According to transition-state theory on HSE06-D3(BJ)//r²SCAN+rVV10, HfCl4 adsorbed on a full inhibitor layer of tris(dimethylamino)(methyl)silane (bound by SiMe(NMe2)3 + H* → SiC5H15N2* + C2H7N; 1.4 per nm²), less one molecule per cell, on a-SiO2 with an OH site density of 4.1 sites/nm² (1.45 nm² supercell, gas pressure 10 Pa) (remark: not checked against measurements; one patch of a glass that a learned potential made; the slab has a lower form; with estimated vibrations) has a log10 θ_eq of the intact molecule at 250 °C, neglecting reactions of 0.0.